Simulation summary

| Compound | Case | Method | Remark | In 3d5/2 BE (vs. E_vac of the adsorbate-free surface, one-point calibration to experiment) [eV] |
|---|---|---|---|---|
| pristine InP (110) facet | surface In atom (bonded to 3 P, and to O of the adsorbate; 0.5 Å below the adsorbate-free surface's top heavy atom) beside intact adsorbed H2O, coverage 0.68 × 10¹⁴ cm⁻² | HSE06 ΔSCF on r²SCAN+rVV10 geometries | its lab check passed, but had no case like this; its calibration, in a metal, may not carry over | 449.33 |
| pristine In0.5Ga0.5As (110) facet | surface In atom (bonded to 3 As, and to N of the adsorbate; 0.4 Å below the adsorbate-free surface's top heavy atom) beside intact adsorbed SiMe3(NMe2), coverage 0.69 × 10¹⁴ cm⁻² | r²SCAN ΔSCF on r²SCAN+rVV10 geometries | its lab check passed, but had no case like this; the alloy is an ordered stand-in; its calibration, in a metal, may not carry over | 449.14 |